Computed values

1. LuO3Y (P3m1): GW (G0W0 from PBE) (remark: doubtful) theoretical band gap 4.47 eV
2. chalcopyrite CuInS2 (I-42d), -3% biaxial strain in the (100) plane: PBE theoretical band gap 0.00 eV; vs observed: unstrained CuInS2 (chalcopyrite, I-42d): band gap 1.53 eV (300 K)
3. SeTeW (P63mc), (0001) in-plane biaxial strain of -1.5%: HSE06 theoretical band gap 1.14 eV
4. AlGa2In3S3Se3 (Cm): rVV10 theoretical band gap 0.37 eV
5. CaGaO6SbSr (I-4): HSE06@PBE theoretical band gap 3.50 eV
6. S5SeZn6 (P3m1): PBE+rVV10L theoretical band gap 1.43 eV
7. O6Si2Zr (C2), +3.6% strain along [010], no Poisson relaxation: LDA theoretical band gap 4.95 eV
8. ordered Sc0.5Al0.5N (P3m1), under an applied pressure of 5 GPa: HSEsol theoretical band gap 4.62 eV
9. Al2B2N3P (Pmm2): LDA theoretical band gap 0.00 eV
10. Hf2SnGeO8 (Cmmm), +1.5% biaxial strain in the (010) plane, other dimensions held: PBEsol theoretical band gap 1.66 eV
11. Mo3N4Ti (P-6m2): r2SCAN theoretical band gap 0.00 eV
12. Na2Si2O5 (Ccc2), +0.5% biaxial strain in the (001) plane: HSE06@PBE theoretical band gap 6.25 eV
13. AlAs6In5 (Cm): r2SCAN+D4 theoretical band gap 0.40 eV
14. elpasolite F6NaRb2Y (Fm-3m): HSE06@PBE theoretical band gap 8.62 eV
15. S (P3221): GW (G0W0 from PBE) theoretical band gap 3.28 eV; vs observed: S (native sulfur, Fddd): band gap 2.6 eV (approximate)
16. In4N8Sc3Y (P3m1): HSE06 theoretical band gap 1.93 eV
17. Cs3LuI3Br3 (R3m), at 1 GPa: PBE theoretical band gap 3.71 eV
18. GeIr2PdSi2 (P4mm), under an applied pressure of 4 GPa: rVV10 theoretical band gap 0.00 eV
19. L12 MnNi3 (Pm-3m), -1.5% biaxial strain in the (001) plane: PBE theoretical band gap 0.00 eV; vs observed: unstrained MnNi3 (ordered fcc, Pm-3m): band gap 0 eV (metallic, no gap)
20. NW (P63mc): HSE06+SOC theoretical band gap 0.00 eV
21. gamma-N3Nb4 (I4/mmm), (001) in-plane biaxial strain of -2.4%: LDA theoretical band gap 0.00 eV; vs observed: unstrained N3Nb4 (tetragonal, I4/mmm): band gap 0 eV (a metal, no gap)
22. MnFePd3Ni3 (Pmmm): r2SCAN+rVV10 theoretical band gap 0.00 eV
23. Cs2S3 (Cmc21), in the Cs2Se3 lattice: HSE06@PBE theoretical band gap 2.42 eV
24. S2Te2WZr (P-6m2), (0001) in-plane biaxial strain of +1%: rVV10 theoretical band gap 0.00 eV